Calculated properties

## 6.25 cat.% Ce-doped ZrO₂ in the antipolar o-phase (Pbca) with the dopant atoms progressively filling adjoining cation layers perpendicular to the b direction of the ferroelectric cell, variable-cell relaxation to zero stress, Zr₃₀Ce₂O₆₄ supercell
PBEsol results
shortest edge of the pseudocubic cell: 5.051 Å
middle edge of the pseudocubic cell: 5.094 Å
longest edge of the pseudocubic cell: 5.265 Å

## gaseous ZrF4(NH3), name: amminetetrafluorozirconium
ωB97M-V//ωB97X-D3(BJ) results
change in the cation's energy on relaxing from the neutral's geometry (the cation is in loosely held pieces): -2.40 eV

## elementary step SiBr₂N(CH₃)₂* + * → N(CH₃)₂* + SiBr₂* on Si-terminated Mo₃Si(110)
r²SCAN+rVV10//rev-vdW-DF2 results
remark: the same calculation in rev-vdW-DF2 missed its lab check
activation barrier from the adsorbed reactant: 0.64 eV

## the reaction Ti(CH3CH(CH3)O)3(NH2)* → Ti(CH3CH(CH3)O)2(NH2)* + CH3CH(CH3)O* on N/Ti-terminated TiN(100)
r²SCAN+rVV10//rev-vdW-DF2 results
remark: this method puts whole depositions too far uphill
reaction energy (each species adsorbed separately): 1.42 eV

## CH₃CCH(ads) on Al-terminated CuAl₂(001), θ phase
r²SCAN+rVV10//rev-vdW-DF2 results
remark: the same calculation in rev-vdW-DF2 missed its lab check
adsorption energy (negative if bound): -2.45 eV
formation energy (against CH4(g) and H2(g)): 2.86 eV

## ferroelectric orthorhombic hafnium(IV) oxide, Hᵢ-Oᵢ pair, charge +1, at a 3-fold site of O, C1 symmetry, atom: the defect's O, with 1 O and 3 Hf as neighbours
r2SCAN results
remark: the structure may be metastable in r2SCAN
single-atom (Einstein) wavenumber (stiffest axis, with all other atoms held): 729 cm-1
single-atom (Einstein) wavenumber (middle axis, with all other atoms held): 568 cm-1
single-atom (Einstein) wavenumber (softest axis, with all other atoms held): 284 cm-1

## short-circuited thin-film capacitor of (001)-oriented P4mm KNbO₃ contacted by the NiO₂ planes of two LaNiO₃(001) electrodes, monodomain ferroelectric of 17 cation planes with KO terminations, cubic-perovskite-type LaNiO₃ epitaxially strained to it, atomically sharp interfaces
r²SCAN+rVV10 results
remark: not checked against measurements; sensitive to spin; carriers spilled into the film in r2SCAN+rVV10, so barriers and fields reflect a pinned band edge, not the interface
out-of-plane electric field in the film (negative if it opposes the polarization): -2.4 MV/cm

## Nd-substituted AlN in the zinc blende structure, with a Nd cation site fraction of 16.7%, no applied stress, one SQS realization with cell contents Al₄₀Nd₈N₄₈
r²SCAN+rVV10 results
volume per cation site: 23.39 Å³

## vanadium disilicide (P6₂22, No. 180), unsupported (0001) film with a thickness of 0.84 nm, made, thickness 4 ML, temperature 300 K, current direction [11-20]
r2SCAN results
remark: not checked against measurements; magnetic here, unlike the bulk, perhaps spuriously
ballistic conductance per width: 3.18 G₀/nm
ballistic conductance per cross-sectional area: 0.293 ×10¹⁵ S/m²
ratio to the bulk's ballistic conductance per area: 0.717
ratio to the bulk's conductivity (at the same constant relaxation time): 1.03
share of the ballistic conductance in the majority spin channel: 38 %

## α-cristobalite SiO₂(101) surface with a single-silanol density of 4.9 nm⁻², reaction O-H* + AlMe2Cl → O-AlMeCl* + CH4 (first ligand exchange), 1.63 nm² supercell
ωB97M-V//r²SCAN+rVV10 results
remark: not checked against measurements
adsorption energy before reaction (negative if bound): -1.40 eV
reaction energy (from the separated reactants to the separated products): -2.77 eV
reaction energy (from the separated reactants to the adsorbed products, before desorption): -2.94 eV
desorption energy of the gaseous product: 0.17 eV

## In-doped wurtzite GaN with In on 16.7% of cation sites, (0001) film, +3% biaxial strain, one Ga₄₀In₈N₄₈ SQS
PBEsol results
remark: the same calculation in r2SCAN+rVV10 missed its lab check
optical permittivity perpendicular to c: 6.69
optical permittivity along c: 6.71

## gaseous tris(diethylamido)gallium (Ga(NEt2)3), Ga atom (bonded to 3 N), isolated molecule
r²SCAN+rVV10 results
bond length Ga-N: 1.83 Å

## single Ru interstitial in silicon-rich amorphous SiN:H with 13% H content, q = 0, average of the lowest-energy sites of the cells
r2SCAN results
remark: not checked against measurements; the glass is a bond-switching model
solution energy (against bulk Ru): 0.48 eV
solution energy (against a free Ru atom): -5.79 eV

## gas-phase reaction SeH(NEt2) → SeH2 + EtN=CHMe
CCSD(T)//PBE0-D3(BJ) results
remark: not checked against measurements
reaction enthalpy at 298 K: -0.9 kJ/mol

## gaseous ZrCl3(Me-amd)⁻, doublet, anion of: trichloro(N,N'-dimethylacetamidinato)zirconium
ωB97X-D3(BJ) results
shortest Zr-Cl distance (center to ligand): 2.435 Å
longest Zr-Cl distance (center to ligand): 2.494 Å
Zr-N distance (center to ligand): 2.230 Å
smallest Cl-Zr-Cl angle: 100 degrees
largest Cl-Zr-Cl angle: 106 degrees
smallest Cl-Zr-N angle: 86 degrees

## bilayer α-In₂Se₃ with AbBcA BaCcB stacking (tetrahedral sides facing away from each other), anion sites in capitals, lowest plane first, at a biaxial strain of -4%
rev-vdW-DF2 with spin-orbit coupling results
remark: not checked against measurements; a layer's own planes slip at some shifts, so it may keep its form only by symmetry
calculated band gap: 0.38 eV

## amorphous InGaZnO4, In atom (bonded to 5 O; 3.92 Å from the defect) at an O vacancy holding two H (charge 0; as two H on metals; the missing O was bonded to 2 In and 1 Ga; nearest metals In at 2.0 Å, Ga at 2.0 Å, In at 2.9 Å, Ga at 3.6 Å and Ga at 3.9 Å)
r2SCAN results
remark: not checked against measurements; a learned potential made the glass; includes a lasting rearrangement of the glass; with the core hole its sign may differ
initial-state In 1s binding-energy shift (relative to its element's mean in the defect-free film): -0.52 eV
initial-state In 1s binding-energy shift (relative to the same atom without the defect): -0.19 eV

## Mo(110) (clean surface), bis(ethylcyclopentadienyl)ruthenium adsorbed on a full inhibitor layer of acetylacetone (enol) (bound by Hacac → C5H7O2* + ½ H2; 3.3 per nm²), less one molecule per cell,, surface cell area 1.54 nm²
optB88-vdW//r²SCAN+rVV10 results
remark: not checked against measurements
molecular adsorption energy (negative if bound): -0.98 eV

## amorphous ternary oxide containing indium and gallium in a mole ratio of 1 to 1, In atom (with a share of the trapped electrons; neighbours O at 2.08, 2.14 and 2.16 Å; nearest metal In at 2.73 Å; 2.53 Å from the defect) at interstitial H (charge -1; as a hydroxyl; nearest metals Ga at 2.3 Å, In at 2.5 Å, In at 2.8 Å, In at 3.1 Å and In at 3.4 Å)
LAK on r²SCAN geometries results
remark: such values missed their lab check, which had only other elements; a learned potential made the glass; metals trap two of the electrons, and in HSE06 such forms are almost never as stable as charge +1; includes a lasting rearrangement of the glass
quadrupole coupling C_Q of ¹¹⁵In: -449 MHz
field-gradient asymmetry η: 0.11

## Mn-doped 2H-WS₂ monolayer (free-standing) with Mn replacing W and a neighbouring adsorbed H atom
rev-vdW-DF2 results
most stable charge with Fermi level in mid gap: 0.00 e

## reaction Rh(cod)(Cp)* → Rh(cod)* + (Cp)* on Rh(111), cod: 1,5-cyclooctadiene
harmonic transition-state theory on r²SCAN+rVV10//rev-vdW-DF2 results
remark: the same calculation in rev-vdW-DF2 missed its lab check on barriers; the path may rise further; only an estimate, as no saddle converged; the slab's lower magnetic state isn't used
log10 of the forward rate constant in s⁻¹ (200 °C): 7.6
log10 of the forward rate constant in s⁻¹ (300 °C): 8.4
log10 of the forward rate constant in s⁻¹ (400 °C): 9.0
log10 of the backward rate constant in s⁻¹ (300 °C, per site at unit coverages): -10.8
log10 of the reaction probability per collision from the gas (300 °C): 0.0

## the aqueous reaction HF + SiF(OH)2(SiH3) → SiF2(OH)2 + SiH4, undissociated molecules at 1 mol/L in pure water, no explicit solvent
ωB97M-V/SMD//B3LYP-D4 results
remark: checked against only a few measurements; the continuum hydrates HF too weakly
Gibbs energy of reaction at 25 °C: -156.8 kJ/mol
electronic energy of reaction: -149.8 kJ/mol

## HfO2/SiO2 on Si0.75Ge0.25(001) strained to Si, Si atom (bonded to 1 O at 1.67 Å, 2 Si at 2.38 to 2.50 Å and 1 Ge at 2.46 Å; 1.3 Å from the defect's centre; 0.2 Å into the Si0.75Ge0.25 from the Si0.75Ge0.25/SiO2 interface at the channel's upper face) at an O vacancy (charge 0; at the Si0.75Ge0.25/SiO2 interface at the channel's upper face) in a stack
HSE06 ΔSCF results
remark: atoms' shifts narrowly missed their lab check; one small model of the interface; the alloy is an ordered stand-in; the frozen core made Si's shifts 12% too large in test molecules
core-level Si 2p binding-energy shift (relative to the same atom without the defect): -0.65 eV

## rutile TiO2 with 1 C for Ti in 8 formula units, stress-free, space group Cm, the ideal rutile cell's axes a ≤ b, single domain at 0 K and fixed strain
PBEsol results
remark: the same calculation in r2SCAN+rVV10 missed its lab check; the cell is polar, so this may be a frozen ferroelectric's response; undoped rutile TiO2 comes out much too soft
mean static permittivity: 70.7
static permittivity along a: 52.0
static permittivity along b: 57.6
static permittivity along c: 102